First-principles data

[DFT-PBEsol] GeSi2O6 [C222], -1% uniaxial strain along [100]: electron effective mass = 0.54 m_e
[DFT-PBEsol] SbGaSe2Te, sheet (remark: doubtful): E_vac − E_VBM = 4.4 eV
[DFT-PBEsol] ZrTaTi2Si4 [#65], -1.5% equibiaxial strain in (001): density of states N(E) averaged over approximately E_F ± 0.2 eV = 0.558 states/eV per atom, strain energy per atom = 2.358 meV/atom, mean in-plane normal stress in the tension-positive convention = -1.657 GPa
[r2SCAN+rVV10] Ti4Co5Ni [#123]: theoretical bandgap = 0.0 eV
[PET-OMat-S (machine-learned potential)] ScNi2In [#225]: aggregate compressional wave velocity V_P = 4.984 km s⁻¹, polycrystalline transverse sound velocity = 2.534 km s⁻¹, θ_D^el = 339.7 K
[DFT (LDA)] L12 Au3Ag [Pm-3m]: Hill shear modulus = 33.44 GPa, E_VRH = 94.23 GPa, second-order elastic constant C11 = 191.7 GPa, second-order elastic constant C12 = 162.2 GPa, second-order elastic constant C44 = 57.27 GPa, ν_H = 0.409
[DFT-PBE] Ba2BiTaO6 [R-3] (remark: doubtful: it includes the strain energy of another functional's geometry): ΔE_f = -2.6 eV atom⁻¹
[LAK] NbWV2O8 [#35], +2.4% equibiaxial strain in (100): net magnetization = 0.2 μB per atom
[PET-OMAD-S (machine-learned potential)] Sn6C5Ge [#25]: ΔE_f = 0.7 eV atom⁻¹
[DFT-PBE] Zr2V3N5 [#166]: ΔE_f = -1.2 eV atom⁻¹
[DFT-r2SCAN] PF5 (phosphorus(V) fluoride) [#194], in the AsF5 lattice: electron effective mass = 0.70 m_e
[GFN1-xTB (tight binding)] ordered W0.5Mo0.5S2 [#187], -2.4% equibiaxial strain in (0001) (remark: doubtful: it relaxed to a cell whose proportions differ from the given one's by over 8%): harmonic average of the effective mass of holes over crystal directions = 0.959 m_e, strain energy per atom = 13.96 meV/atom, mean in-plane normal stress in the tension-positive convention = -5.603 GPa
[DFT-PBE] Ni2CuSb [#225]: density of states N(E) averaged over approximately E_F ± 0.2 eV = 0.538 states/eV per atom, Fermi-surface average of v_F = 5.893 10⁵ m/s, Hill shear modulus = 26.11 GPa, E_VRH = 73.99 GPa, second-order elastic constant C11 = 151.8 GPa, second-order elastic constant C12 = 147.2 GPa
[DFT-PBEsol] MgCd2ZnO4 [#38], -3.6% equibiaxial strain in (001): volume = 14 Å³/atom
[DFT-PBEsol] WMo2N3 [#194]: density of states N(E) averaged over approximately E_F ± 0.4 eV = 0.460 states/eV per atom, relative energy E_rel (reference: P-6m2 ordering) = -2.076 meV/atom
[SevenNet-0 (machine-learned potential)] BaAl2TiO6 [#44] (remark: without LO-TO splitting): maximum zone-center phonon frequency (no LO-TO splitting) = 826 cm-1
[DFT-PBE] ordered Sc0.75Ga0.25N [#123] (remark: doubtful: it includes the strain energy of another functional's geometry): ΔE_f = -1.6 eV atom⁻¹
[DFT-r2SCAN] KTiO3 [#99] (remark: doubtful: it includes the strain energy of another functional's geometry): ΔE_f = -2.4 eV atom⁻¹
[AM05] GeSi3C3Sn [#156] (remark: doubtful: it includes the strain energy of another functional's geometry): ΔE_f = 0.4 eV atom⁻¹
[HSE06@PBE] In2GaAlS6 [#187], 2 GPa: theoretical E_g (direct) = 1.473 eV
[PET-MAD-S 1.6 (machine-learned potential)] GaBP2 [R3m]: bulk elastic modulus = 112 GPa
[PET-OMat-S (machine-learned potential)] GeTaCSn [#156] (remark: without LO-TO splitting): maximum zone-center phonon frequency (no LO-TO splitting) = 711 cm-1
[PET-MAD-S 1.6+D3(BJ) (machine-learned potential)] wurtzite GeC [P63mc], started as wurtzite: polycrystalline transverse sound velocity = 4.990 km s⁻¹, θ_D^el = 718.8 K
[DFT-PBEsol] K5AgSe3 [#189]: theoretical bandgap = 1.0 eV